Crystal	Symmetry	Case	Theory	Mean radial displacement of the defect's first coordination shell (positive outward) [angstrom]	Maximum atomic displacement in the host lattice [angstrom]
TiIrGe	Pnma	neutral Ge vacancy defect (v<sub>Ge</sub>), 24 atoms/cell	r2SCAN meta-GGA	-0.214	0.360